Simulation summary

We ran r2SCAN on HSE06 geometries on V_Ge in tetragonal germanium oxide (spin-1/2 center with charge -3 and roughly C1 symmetry) and found that its total germanium spin population is -0.03 electrons and its total oxygen spin population is 1.02 electrons.
When the V_Si–H_i pair in zinc-blende Si0.5Ge0.5 (F-43m) (ordered alloy, spin-1 center in the -1 charge state, nearly C_3v symmetric) is calculated with PBEsol on HSE06 geometries, the total germanium spin population is 1.17 electrons, the total hydrogen spin population is 0.05 electrons and the total silicon spin population is 0.78 electrons.